{"formula": "Au6PdHf", "sg": "C2/m, no. 12", "xc": "HSE06", "theoretical E_gap [eV]": 0.00}
{"formula": "Hg3Cs2Cl8", "sg": "C2/m, no. 12", "xc": "r2SCAN+rVV10", "theoretical E_gap [eV]": 3.31}
{"formula": "beta-Co2As2O7", "xc": "HSE06", "theoretical E_gap [eV]": 3.82}
{"formula": "SrZr4N6", "sg": "Cmcm", "xc": "HSE06", "theoretical E_gap [eV]": 1.42}
{"formula": "C6H20CuMnO16", "sg": "P-1, no. 2", "xc": "HSE06", "theoretical E_gap [eV]": 3.73}
{"formula": "AlCd2LiTe4", "sg": "I-4, no. 82", "xc": "r2SCAN+rVV10", "theoretical E_gap [eV]": 1.99}
{"formula": "C18H26CuN4O4S2", "sg": "P-1", "xc": "HSE06", "theoretical E_gap [eV]": 3.83}
{"formula": "Mn7WP12O48", "sg": "P1, no. 1", "xc": "HSE06", "theoretical E_gap [eV]": 0.00}